DFT results

* monoclinic hafnium dioxide, Rh_Hf, charge 0, spin 1/2, about C1 symmetry, nucleus: O with 1 Rh at 1.91 Å and 2 Hf at 2.09 to 2.16 Å, 1.91 Å from the atom with the most spin: DFT-HSE06 smallest-magnitude principal value of the ¹⁷O hyperfine tensor 8.66 MHz, intermediate-magnitude principal value of the ¹⁷O hyperfine tensor 13.5 MHz, principal component of A(¹⁷O) with the largest absolute value -44.8 MHz, A_iso^core(¹⁷O) 13.0 MHz